Computed values

1. ordered In₀.₇₅Al₀.₂₅As in P3m1: DFT (PBEsol) (remark: doubtful: the gap is so narrow that the bands may be crossed or inverted) computed minimum direct energy gap 0.052 eV
2. YScAl₂N₄ (112̄0) in R3m, 6.2 Å slab: HISS computed minimum direct energy gap 2.921 eV
3. KNaCdSnS₄ (100) in I4̄, 7.0 Å slab: DFT (r2SCAN) computed minimum direct energy gap 2.535 eV
4. NaAlSe₂ (110) in I4̄2d, 7.0 Å slab: DFT (PBEsol) computed minimum direct energy gap 2.638 eV
5. CdAs2 in P21/c, (001) surface, 12.3 Å film: hybrid DFT (HSE06) computed minimum direct energy gap 0.638 eV
6. Ca₂CdBi₂ in Cmc2₁: hybrid DFT (HSE06) computed minimum direct energy gap 0.380 eV
7. Rb2AgNbS4 in Fddd, (010) surface, 16.9 Å film: hybrid DFT (HSE06) computed minimum direct energy gap 2.591 eV
8. Ge₂Bi₂S₅ in P3̄m1, 2D form, 2-layer: TPSS computed minimum direct energy gap 0.743 eV
9. InAl₂NP₂ (100) in I4̄m2, 3.7 Å slab: HISS computed minimum direct energy gap 1.986 eV
10. BaSrTe2 in P4/mmm, (110) surface, 13.6 Å film: DFT (r2SCAN) computed minimum direct energy gap 2.124 eV
11. KCO2H in Cmcm, (010) surface, 10.2 Å film: HLE17 computed minimum direct energy gap 4.752 eV
12. Hg₃STe₂ (100) in Imm2, 6.7 Å slab: hybrid DFT (HSE06) computed minimum direct energy gap 1.476 eV
13. Rb2PdH4 in I4/mmm, (100) surface, 12.0 Å film: hybrid DFT (HSE06) computed minimum direct energy gap 3.823 eV
14. RbScTe2 in P63/mmc, (11-20) surface, 10.6 Å film: hybrid DFT (HSE06) computed minimum direct energy gap 1.827 eV
15. Zr2N2O in I4/mmm: hybrid DFT (HSE06) computed minimum direct energy gap 3.064 eV
16. Mg₂CuInS₄ (100) in I4̄2m, 5.6 Å slab: PBEsol+D3(BJ) computed minimum direct energy gap 1.326 eV
17. Ga3Al2PAs4 in Cm, (010) surface, 8.0 Å film: TM computed minimum direct energy gap 1.193 eV
18. P4N6O in Pnnm, (010) surface, 10.3 Å film: HISS computed minimum direct energy gap 4.705 eV
19. Ag2SiTe3 in P21/c, (010) surface, 3.6 Å film: DFT (PBEsol) computed minimum direct energy gap 1.545 eV
20. SrS3, (100) film, about 13 Å thick, with Te for the outermost S: hybrid DFT (HSE06) computed minimum direct energy gap 2.066 eV
21. MgAs₂O₆ in P3̄1m: r2SCAN+D3(BJ) computed minimum direct energy gap 4.254 eV
22. Ba₂ThAg₂Se₅ in C2/m: hybrid DFT (HSE06) computed minimum direct energy gap 2.098 eV
23. K2HOBr in P21/m, (100) surface, 12.6 Å film: PBE0@PBE computed minimum direct energy gap 5.670 eV
24. ZnMoN₂ (112̄0) in P6₃/mmc, 5.8 Å slab: hybrid DFT (HSE06) computed minimum direct energy gap 0.857 eV